Calculated properties

| Crystal | Case | Method | Remark | Result |
|---|---|---|---|---|
| gaseous RuCl2(CO)4 | name: tetracarbonyldichlororuthenium | binary-encounter-Bethe (BEB) theory on G0W0 levels//ωB97X-D3(BJ) | not checked against measurements | maximum total EI cross section 24.1 Å²; electron energy at which the ionization cross section peaks 81 eV |
| clean Nb(110) single-crystal surface | ordered monolayer of the carboxylic acid C7H6O2 (R-COOH → RCOO* + ½ H2, R = phenyl), Γ = 3.72 molecules nm⁻², 2/cell | rev-vdW-DF2 | a carboxylate has bent over, and binds through its carbon too | average number of bonds to the surface 8 per molecule; bond length ⟨r(O_mol–Nb_surf)⟩ 2.22 Å; bond length ⟨r(C_mol–Nb_surf)⟩ 2.50 Å |